Calculated properties

vdW-DF-cx run on dizirconium carbide (space group P-3m1, trigonal), zirconium-site titanium (Ti_Zr), 25% Ti finished: DOS within ~0.4 eV of E_F = 0.867 states/eV per atom
r2SCAN meta-GGA run on TlTe (space group C2/c), Si substituting for Tl, 1 in 16 finished: energy of substitution = 1.30 eV
PBEsol+U run on Ba2CuO2F (space group R-3m, rhombohedral), copper-site magnesium (Mg_Cu), 1 in 7 finished: total spin moment m_s of the cell = 1 Bohr magnetons, maximum atom-resolved spin moment = 0.328 Bohr magnetons
r2SCAN+D3(BJ) run on AgCoCl3 (space group Cmc21) (remark: not the ground state) finished: atomic volume = 23.5 Å³ per atom
HSE06 hybrid DFT run on KNiRhCl6 (space group P312), neutral Cl vacancy, 27-atom cell, from the pure elements (remark: doubtful: it includes the strain energy of another functional's geometry) finished: E_form = 2.11 eV
HSE06 hybrid DFT run on RbMgCrBr6 (11-20) surface (space group P312, trigonal), 6.6 Å film finished: specific surface energy = 0.16 J m⁻²
rVV10 run on palladium diselenide (space group P21/c, monoclinic), palladium-site silver (Ag_Pd), 1 in 12 finished: unit-cell edge length a = 4.124 Å, unit-cell parameter b = 6.111 Å, lattice constant c = 6.222 Å, mean dopant–neighbour distance over the 4 closest atoms = 2.721 Å, ΔV/V (per-atom volumes) = -2.658 %
r2SCAN meta-GGA run on Hf3Ta3NbC7 (space group P1, triclinic) finished: DOS within ~0.4 eV of E_F = 0.259 states/eV per atom
MACE-MPA-0 (machine-learned potential) run on LaRh6In5 (space group Cmmm), (010) surface, 20.4 Å film finished: specific surface energy = 1.08 J m⁻²
DFT (PBEsol) run on BaFe2Si2 (101) surface (space group I4/mmm, tetragonal), 7.6 Å film finished: specific surface energy = 1.17 J m⁻²
MS-B86bl run on Ga2Al3As3Sb2 (100) surface (space group Imm2, orthorhombic), 4.1 Å film finished: calculated smallest direct gap = 1.215 eV
rVV10 run on manganese(II) fluorosulfate (space group P-3, trigonal), free-standing 2D crystal, 1 layer (remark: doubtful) finished: effective mass of electrons = 7.40 m₀
DFT-LDA run on Rb2AsOF5 (space group I4mm, tetragonal) finished: formation energy from the elements = -2.54 eV atom⁻¹
optB88-vdW run on SnPtSe4 (space group P-3m1) finished: DOS within ~0.4 eV of E_F = 0.199 states/eV per atom
HSE06 hybrid DFT run on Na2ScCrSe4 (space group P2/m, monoclinic), selenium-site sulfur (S_Se) (next to 1 Cr, 3 Na and 2 Sc), 1 in 16 finished: calculated widest DOS gap near the Fermi level E_F = 1.338 eV, calculated electronic gap between occupied and empty levels = 1.338 eV, total spin moment m_s of the cell = 12 Bohr magnetons, maximum atom-resolved spin moment = 3.175 Bohr magnetons
HSE06 hybrid DFT run on CdSnPAs (space group I212121) finished: formation energy from the elements = -0.18 eV atom⁻¹
DFT (PBEsol) run on WMoSiGe3 (010) surface (space group Cm, monoclinic), 6.5 Å film finished: DOS within ~0.2 eV of E_F = 0.729 states/eV per atom
HSE12 run on Fr2Te3 (110) surface (space group Cmc21, orthorhombic), 6.9 Å film (remark: doubtful: it includes the strain energy of another functional's geometry) finished: specific surface energy = 0.10 J m⁻²
r2SCAN meta-GGA run on half-Heusler MgCuSb (space group F-43m), (110) surface, 6.5 Å film finished: mean nearest-neighbour distance = 2.603 Å, distance between the top and bottom atomic planes of the slab = 4.715 Å, minimum atomic pair distance r_min = 2.504 Å
r2SCAN+rVV10 run on Ta4V4FeCo3 (space group P422, tetragonal) finished: DOS within ~0.4 eV of E_F = 1.068 states/eV per atom, mixing energy relative to TaVCo and TaVFe in the P4/nbm structure = -1.058 meV/atom
r2SCAN meta-GGA run on Ti4Nb4Mo4CoCu3 (space group P-43m) finished: DOS within ~0.4 eV of E_F = 0.780 states/eV per atom, spin polarization near the Fermi level = 5.57 %, maximum atom-resolved spin moment = 1.404 Bohr magnetons
B1WC run on BaSrLaFeO6 (space group F-43m, cubic) (remark: not the ground state) finished: net magnetization = 0.30 Bohr magnetons per atom
optB88-vdW run on LaGaSbBi (space group P21, monoclinic), bismuth-site tin (Sn_Bi), 1 in 8 (remark: doubtful: it includes the strain energy of another functional's geometry) finished: energy of substitution = 0.21 eV
MS0 run on Sr2Pt3Sn (space group R-3m, rhombohedral), neutral hydrogen interstitial (H_i), 24-atom cell finished: DOS within ~0.4 eV of E_F = 0.423 states/eV per atom
SevenNet-l3i5 (machine-learned potential) run on LiCaSb (space group Pnma, orthorhombic), lithium-site nickel (Ni_Li), 1 in 8 finished: energy of substitution = 1.01 eV
optB86b-vdW run on Ga2B3N5 (space group Cm, monoclinic), neutral vacant nitrogen site (Va_N) (site 2 of 5), 30-atom cell finished: total spin moment m_s of the cell = 0.999 Bohr magnetons, maximum atom-resolved spin moment = 0.150 Bohr magnetons
r2SCAN meta-GGA run on MgZn7S4Se4 (space group P1) finished: unit-cell edge length a = 3.933 Å, unit-cell parameter b = 7.533 Å, lattice constant c = 12.24 Å
r2SCAN+rVV10 run on CaNi4Sn6 (001) surface (space group I-42m, tetragonal), 4.7 Å film finished: DOS within ~0.2 eV of E_F = 0.655 states/eV per atom
r2SCAN meta-GGA run on MnFe2Ni2 (space group P4/mmm, tetragonal), iron-site chromium (Cr_Fe) (next to 4 Fe, 4 Mn and 4 Ni), 12.5% Cr (remark: doubtful) finished: unit-cell edge length a = 2.594 Å, lattice constant c = 17.66 Å, mean dopant–neighbour distance over the 12 closest atoms = 2.612 Å, ΔV/V (per-atom volumes) = 0.580 %
r2SCAN meta-GGA run on Hf2SnS5Se, In substituting for Hf (next to 6 S) in a sheet, 1 in 6 finished: unit-cell edge length a = 3.642 Å, unit-cell parameter b = 19.34 Å, out-of-plane distance between the outermost atoms = 3.184 Å, mean dopant–neighbour distance over the 6 closest atoms = 2.636 Å, per-atom area change ΔA/A_0 = -0.271 %
vdW-DF run on Ti3AuH3 (space group Pm-3n, cubic), neutral titanium antisite on the gold site (Ti_Au), 28-atom cell, from the pure elements (remark: doubtful: it includes the strain energy of another functional's geometry) finished: E_form = 1.63 eV
optB88-vdW run on Ag5Pb2O6 (space group P-31m, trigonal), silver-site bismuth (Bi_Ag) (3-fold site), 1 in 10 (remark: doubtful: it includes the strain energy of another functional's geometry) finished: energy of substitution = -0.71 eV